First-principles data

formula, space group, case, method, result
CaRh, Pm3̄m, -, r²SCAN, theoretical density 6.09 g/cm3; signed distance to the hull of all other phases (positive above) 134 meV atom⁻¹; cohesive energy Ec 4.03 eV atom⁻¹; electronic DOS g(EF) 0.53 per eV per atom
Co₂Ga₃, P3̄m1, (0001) facet, r²SCAN, work function φ 4.7 eV